* BeHgS2(11-20) (R3m), film 5.6 angstroms in thickness: MS-PBEl E_vac − E_VBM 5.96 eV
* Ga5N2Sb3 (Cm): DFT-r2SCAN average bond length from N to its 4 closest atoms 2.104 Å
* La2Ir3PdAl4 (P-4m2), neutral Pd_La center, 40-atom cell, chemical potentials of the pure elements: rev-vdW-DF2 (remark: doubtful: it includes the strain energy of another functional's geometry) E_f 2.36 eV
* BaGa2O4 (P6322): SevenNet-0+D3(BJ) (machine-learned potential) highest Γ-point phonon frequency of the simulation cell 836.6 cm-1
* Sr4Sb2O (I4mm): LAK calculated VBM–CBM gap 1.40 eV
* BaAl2S4 (I422): DFT-PBEsol VRH shear modulus G 21.10 GPa, Hill Young's modulus EH 53.05 GPa, C11 58.90 GPa, C12 18.72 GPa, C13 18.94 GPa
* MnBi2GeS6 (R3): r²SCAN+rVV10 (remark: not the ground state; doubtful: the moment doesn't fit the electron count, so bands are partly filled on this k-mesh) largest atomic spin magnetic moment 3.451 μ_B
* SbSe2, Te_Se center (3-fold site) in a sheet, 1-in-48 replacement: DFT-r2SCAN calculated widest band gap in the vicinity of the Fermi level 1.285 eV, calculated electronic gap between occupied and empty levels 1.285 eV
* Ga5N2PAs2 (R3m): HSEsol calculated VBM–CBM gap 0.00 eV
* BaAuZnIn (R3m), (11-20) surface, 9.1 Å film: DFT (LDA) calculated VBM–CBM gap 0.00 eV
* In3Si3PTe8 (P1), pair in the close arrangement: r²SCAN+D3(BJ) pair interaction energy E_int (negative values indicate attraction) 0.059 eV
* TiMnPtAl (F-43m), titanium-site vanadium, 1-in-8 replacement: SevenNet-0 (machine-learned potential) substitution energy E_sub 0.89 eV
* BiIn3Te6, neutral Te vacancy (site 4 of 6) in a sheet, 40-atom cell, from the pure elements: DFT-r2SCAN E_f 1.34 eV
* La2CN3Cl (Cmmm), neutral V_Cl center, 28-atom simulation cell: HLE16 calculated widest band gap in the vicinity of the Fermi level 1.452 eV, calculated electronic gap between occupied and empty levels 0.000 eV
* MnAl4(110) (I4/m), film 8.8 angstroms in thickness: WC (remark: doubtful: it includes the strain energy of another functional's geometry) specific surface energy 1.57 J/m²
* Mg2Au3Ag4 (C2/m): DFT-HSE06 DOS within ~0.2 eV of EF 0.208 states/eV per atom